{"formula": "barium indate", "sg": "Ima2", "xc": "r²SCAN+rVV10", "heat of formation [eV/atom]": -2.38}
{"formula": "AgCd2InSe4", "sg": "I-42m", "xc": "r²SCAN", "heat of formation [eV/atom]": -0.65}
{"formula": "2H-tantalum ditelluride", "xc": "rev-vdW-DF2", "heat of formation [eV/atom]": -0.31}
{"formula": "TbMn6Sn4Ge2", "sg": "P6/mmm", "xc": "r²SCAN", "heat of formation [eV/atom]": -0.25}
{"formula": "N", "sg": "P42/mnm", "xc": "rev-vdW-DF2", "heat of formation [eV/atom]": -0.05}
{"formula": "BaBiSe2F", "sg": "P4/nmm", "xc": "optB86b-vdW", "heat of formation [eV/atom]": -1.83}
{"formula": "Fe5(PO4)4", "sg": "P-1", "xc": "r²SCAN", "heat of formation [eV/atom]": -2.06}
{"formula": "Cu2MgSnTe4", "sg": "I-42m", "xc": "r²SCAN", "heat of formation [eV/atom]": -0.38}
{"formula": "Cu2TeS", "sg": "P-4m2", "xc": "HSE", "heat of formation [eV/atom]": -0.11}
{"formula": "Mg2GeS4", "sg": "Pnma", "xc": "r²SCAN+rVV10", "heat of formation [eV/atom]": -1.18}
{"formula": "Li2NiO2F", "sg": "C2/m", "xc": "r²SCANh", "heat of formation [eV/atom]": -2.15}
{"formula": "LaVN3", "sg": "P2_1/c", "xc": "r²SCAN", "heat of formation [eV/atom]": -1.20}